First-principles data

- La₂C (P3̄m1), lattice fixed to that of Y₂C: DFT-HSE06 near-Fermi-level density of states (DOS, window half-width ≈ 0.2 eV) 0.300 states/eV per atom, mean magnitude of the group velocity on the Fermi surface 3.309 10⁵ m/s
- Mg5Pd (P-62m): DFT-PBEsol near-Fermi-level density of states (DOS, window half-width ≈ 0.2 eV) 0.376 states/eV per atom
- Mo3Rh2Ni (P-6m2): DFT-HSE06 near-Fermi-level density of states (DOS, window half-width ≈ 0.2 eV) 0.706 states/eV per atom
- YPt₃P (I4mm): WC near-Fermi-level density of states (DOS, window half-width ≈ 0.2 eV) 0.374 states/eV per atom